Q: What does ωB97X-D3(BJ) give for gaseous ZrF4(CO)⁺ (doublet, in loosely held pieces, cation of: carbonyltetrafluorozirconium) (remark: DFT may falsely share the charge between the ion's pieces)?
A: The zero-point energy is 0.399 eV and the highest harmonic wavenumber is 2169 cm-1.

Task: estimate the PBEsol on rescaled r²SCAN geometries (VASP) result for Ga_Si at the (111) extrinsic stacking fault in cubic silicon in Fd-3m (charge -1, relative to its site in the bulk) (remark: not checked against measurements).
Answer: site energy (1.2 Å from the fault's middle, in cubic stacking) -0.008 eV, site energy (2.0 Å from the fault's middle, in hexagonal stacking) -0.024 eV and site energy (4.3 Å from the fault's middle, in hexagonal stacking) -0.025 eV

Q: What does a collision-limit estimate on CCSD(T)//PBE0-D3(BJ) give for the gas-phase reaction As(NEt2)3 → As(NEt2)2 + NEt2 (remark: not checked against measurements)?
A: The log10 of an upper bound on the high-pressure rate constant in s⁻¹ (200 °C) is -4.8, the log10 of an upper bound on the high-pressure rate constant in s⁻¹ (300 °C) is -0.3 and the log10 of an upper bound on the high-pressure rate constant in s⁻¹ (400 °C) is 2.8.

Task: estimate the RPBE result for diffusion of the Si vacancy along the metastable form of the coincidence interface of Si-terminated NiSi2(111) with N-terminated TiN(111) (matched at 7:12 surface cells, rotated by 10.9°, TiN strained by -2.8% and -2.8%) (remark: the same calculation in r2SCAN missed its lab check; an idealized interface; the clean interface may be only metastable).
Answer: migration barrier (along [-101]) 1.60 eV, migration barrier (along [1-21]) 1.60 eV, migration barrier in the easiest direction minus the bulk's 0.40 eV and migration barrier in the easiest direction minus the bulk's, plus the segregation energy 0.16 eV

Q: What does transition-state theory with Eckart tunneling on PBE0-D3(BJ)//ωB97X-D3(BJ) give for the abstraction PtCl2(CO)2(g) + CH3(g) → PtCl(CO)2(g) + CH3Cl(g) (remark: not checked against measurements; strong spin-orbit coupling is left out)?
A: The log10 of the rate constant in cm³ molecule⁻¹ s⁻¹ (100 °C, high-pressure limit) is -18.2, the log10 of the rate constant in cm³ molecule⁻¹ s⁻¹ (200 °C, high-pressure limit) is -16.9, the log10 of the rate constant in cm³ molecule⁻¹ s⁻¹ (300 °C, high-pressure limit) is -16.0 and the log10 of the rate constant in cm³ molecule⁻¹ s⁻¹ (400 °C, high-pressure limit) is -15.4.

Q: What does LAK + Boltzmann transport with a constant relaxation time give for orthorhombic PtBaAs2 in Cmcm (r2SCAN structure, axes c < a < b) (remark: the same calculation in r2SCAN missed its lab check on Hall coefficients for a constant mean free path; so anisotropic that a polycrystal's value can lie far from the mean)?
A: The ordinary weak-field Hall coefficient at 295 K (negative if electron-like) (field along a) is -3.06 ×10⁻¹⁰ m³/C, the ordinary weak-field Hall coefficient at 295 K (negative if electron-like) (field along b) is 1.40 ×10⁻¹⁰ m³/C, the ordinary weak-field Hall coefficient at 295 K (negative if electron-like) (field along c) is 8.44 ×10⁻¹⁰ m³/C and the ordinary weak-field Hall coefficient at 295 K (negative if electron-like) (averaged over directions) is 2.26 ×10⁻¹⁰ m³/C.

Q: What does HSE06 give for tetragonal Sn3NiBa in I4mm (r2SCAN structure)?
A: The ballistic conductance per area (across the (001) plane) is 0.291 ×10¹⁵ S/m², the ballistic conductance per area (across the (100) plane) is 0.409 ×10¹⁵ S/m², the ballistic conductance per area (across the (110) plane) is 0.403 ×10¹⁵ S/m², the ballistic conductance per area (across the (101) plane) is 0.404 ×10¹⁵ S/m² and the ballistic conductance per area (across the (111) plane) is 0.402 ×10¹⁵ S/m².

Q: What does ωB97M-V//ωB97X-D3(BJ) give for TiF3(OH)⁻(g) → TiF3⁻(g) + OH(g) (remark: not checked against measurements)?
A: The dissociation energy at 0 K is 4.73 eV.

Task: estimate the rev-vdW-DF2 result for the Ta(CO)* ⟶ Ta* + CO* dissociation on the Si-terminated (10-12) facet of TaSi2 (remark: this method puts whole depositions too far uphill; the surface itself rearranges).
Answer: reaction energy (each species adsorbed separately) 0.96 eV

Q: What does r²SCAN+rVV10 give for an O atom (in a molecule with no bond to the surface; bonded to H and C; accepting 2 H bonds from O, donating an H bond to O) of intact adsorbed EtOH on α-cristobalite SiO2(101) slab with single (Q3) silanols at a coverage of 4.9 nm⁻² (coverage 0.61 per nm²)?
A: The bond length O-H is 0.98 Å, the bond length O-C is 1.44 Å, the shortest hydrogen-bond length from H to its acceptor (accepted from O) is 1.72 Å, the hydrogen-bond length from H to its acceptor (donated to O) is 1.83 Å and the height above the adsorbate-free surface's top heavy atom is 1.2 Å.

Q: What does LDA on PBEsol geometries give for randomly distributed Al_Cu substitutional defects in orthorhombic AlCu3 in Pmmn (6.2 per 100 lattice sites, or 8% of the Cu sites)?
A: The density of states at the Fermi level is 0.26 states/(eV atom).

Q: What does DD-RSH-CAM give for C on Cd's site in zinc-blende CdS in F-43m?
A: The highest stable charge is 2 e and the lowest stable charge is 0.00 e.

Task: estimate the r2SCAN result for an O atom (of a hydroxyl; neighbours In at 2.21 Å (which has 6 O), In at 2.25 Å (6 O), In at 2.41 Å (7 O); H at 0.973 Å; 0.97 Å from the defect) at interstitial H (charge +1; as a hydroxyl; nearest metals In at 2.7 Å, In at 2.8 Å, In at 2.8 Å, Ga at 3.0 Å and In at 3.2 Å) in amorphous In-Ga oxide (In:Ga = 3:1) (remark: such values missed their lab check; a learned potential made the glass; includes a lasting rearrangement of the glass).
Answer: quadrupole coupling C_Q of ¹⁷O -6.15 MHz and field-gradient asymmetry η 0.16

Q: What does rev-vdW-DF2 give for one Pt atom filling a single Co vacancy 4.1 Å beneath the Al/Co-terminated (110) facet of CoAl?
A: The height of Pt above the clean surface's top atoms is -4.11 Å, the displacement of Pt from the lattice site is 0.03 Å, the distance from Pt to the nearest Al is 2.53 Å, the distance from Pt to the nearest Co is 2.83 Å, the Bader charge of Pt is -2.67 e and the largest displacement of a host atom is 0.13 Å.

Q: What does transition-state theory on rev-vdW-DF2//r²SCAN+rVV10 give for bis(cyclopentadienyl)dimethylhafnium adsorbed on bare C54-phase TiSi2(001) (1.57 nm² cell, gas at 10 Pa) (remark: not checked against measurements; a lower, reacted state exists; the slab has a lower form)?
A: The log10 of the equilibrium fractional coverage by the intact molecule, ignoring reactions (250 °C) is -1.5.

Q: What does ωB97M-V//ωB97X-D3(BJ) give for the gas-phase DEA channel ZrCl2(NH2) + e⁻ → ZrCl2⁻ + NH2 (remark: not checked against measurements)?
A: The thermochemical threshold energy at 0 K is 3.00 eV.

Q: What does r²SCAN (VASP) give for interstitial F at the intrinsic stacking fault on (111) in Ag in Fm-3m (remark: not checked against measurements)?
A: The segregation energy (on the lowest site in the fault, negative if bound) is -0.138 eV.

Q: What does r²SCAN+rVV10 give for the HfO2 (001) facet (monoclinic, aminated, bridging NH2 density 3.8 nm⁻², bridging OH density 3.8 nm⁻²) after an areal HCl uptake of 1.9 nm⁻² (1.05 nm² cell) (remark: a rebuilt layer, which a real surface needn't reach; the starting surface has a lower form)?
A: The highest occupied level of the slab (relative to vacuum) is -5.30 eV and the lowest unoccupied level of the slab (relative to vacuum) is -1.14 eV.

Task: estimate the r²SCAN+rVV10//rev-vdW-DF2 result for the reaction CH3CHCH* → CH3CCH* + H* on Si-terminated PtSi(011) (axes b < a < c) (remark: the same calculation in rev-vdW-DF2 missed its lab check).
Answer: activation barrier from the adsorbed reactant 1.48 eV

Task: estimate the optB88-vdW//rev-vdW-DF2 result for Ni(CH2CHCH2)(CH2CHCH)(a) → Ni(CH2CHCH2)(a) + CH2CHCH(a), NiAl(110), Al/Ni termination (remark: this method puts whole depositions too far uphill).
Answer: reaction energy (each species adsorbed separately) 0.11 eV

Task: estimate the BEEF-vdW on rescaled rev-vdW-DF2 geometries result for Ru/Si-terminated RuSi(110) (CsCl structure) with one Si atom at a depth of 2.1 Å replaced by In (remark: the same calculation in rev-vdW-DF2 missed its lab check on pure metals).
Answer: substitution energy (In taken from gaseous InH3 minus 3/2 H2, Si returned to solid Si) 0.38 eV and segregation energy (from the like site 4.2 Å deep, negative if this site is favored) 0.12 eV

Task: estimate the HSE06 (relaxed in HSE06) result for a single F-for-O substitution in an amorphous oxide with cation composition In:Ga:Zn = 3:1:1 (at an O site originally bonded to Zn at 2.00 Å, Zn at 2.06 Å, In at 2.12 Å, In at 2.21 Å) (remark: a learned potential made the glass; not checked against measurements; one site in one model).
Answer: reaction energy of filling the O vacancy (negative if favourable) (from ½F2, charge 0 when empty and +1 when filled, Fermi level at the conduction band minimum) -4.81 eV and reaction energy of filling the O vacancy (negative if favourable) (from ½F2, charge +2 when empty and +1 when filled, Fermi level at the conduction band minimum) -4.54 eV

Q: What does r²SCAN+rVV10 + SOC give for Se interstitial within a freestanding 1T-PtSe2 monolayer (remark: the same atoms are lower as another defect; such values missed their lab check)?
A: The transition level above valence band (+2/+1) is -0.80 eV, the transition level below conduction band (+2/+1) is 2.20 eV, the transition level relative to the vacuum level (+2/+1) is -6.56 eV, the transition level above valence band (+1/0) is 0.00 eV, the transition level below conduction band (+1/0) is 1.40 eV and the transition level relative to the vacuum level (+1/0) is -5.76 eV.

Q: What does ωB97M-V/SMD//B3LYP-D4 give for Si-Ge bond breaking by HF(aq) in SiGe modeled as a SiH2(OH)-Ge(GeH3)3 cluster (3 further explicit waters, etchant at 1 mol/L, associative path) (remark: this method missed its lab check)?
A: The Gibbs energy of the reactant complex relative to the separated reactants (25 °C) is 23.0 kJ/mol, the Gibbs energy of the first transition state relative to the separated reactants (Si-F forms and 2 H transfers, 25 °C) is 54.6 kJ/mol, the Gibbs energy of the first intermediate relative to the separated reactants (adduct, 25 °C) is 53.5 kJ/mol, the Gibbs energy of the second intermediate relative to the separated reactants (with the bond broken and a new group on the center, 25 °C) is 33.8 kJ/mol, the Gibbs energy of the third transition state relative to the separated reactants (H transfer, 25 °C) is 38.4 kJ/mol and the Gibbs energy of the product complex relative to the separated reactants (25 °C) is -69.6 kJ/mol.